Simulation summary

According to WC, Zn substituting for B in BAlSb2 (space group R3m) (1 in 7) (remark: doubtful: it includes the strain energy of another functional's geometry) has a substitution energy of -1.45 eV.
At the PBEsol level, tetragonal ordered In$_{0.5}$Al$_{0.5}$N (space group I$\bar{4}$2d, no. 122) shows a lattice constant a of 4.695 Å, a lattice constant c of 9.201 Å, a density of 5.561 g/cm³, a mean distance to the nearest neighbour of 1.964 Å and a shortest distance between two atoms of 1.901 Å.
According to PBEsol, a (110) film of PtNiZn2 (about 9 Å thick ({101} on the underlying tetragonal axes)) has a work function of 4.98 eV.
At the PET-OMat-S+D3(BJ) (machine-learned potential) level, a free-standing 2D crystal of monoclinic Hf$_{2}$S$_{6}$Zr (space group C2/m, no. 12) (1 ML) shows a cleavage energy of 0.41 J/m².
According to HSE06@PBE, a (11$\bar{2}$0)-oriented hexagonal CCaFKO$_{3}$ surface (space group P$\bar{6}$m2, no. 187) (film 7.7 angstroms in thickness) has an electron affinity of 1.59 eV.
According to PBEsol, a (110)-oriented monoclinic InTe surface (space group C2/m, no. 12) (film 8.3 angstroms in thickness) has an ionization energy of 5.19 eV.
At the PBE+D3(BJ) level, BiSbSe2I2 (space group Pmc21) shows a calculated smallest direct gap of 1.419 eV.
At the HSE06 level, a slab model of the (100) surface of ordered GaAs$_{0.4}$Sb$_{0.6}$ (slab thickness ca. 8 Å, Miller indices {110} referred to the underlying cubic lattice) shows a calculated smallest direct gap of 1.353 eV.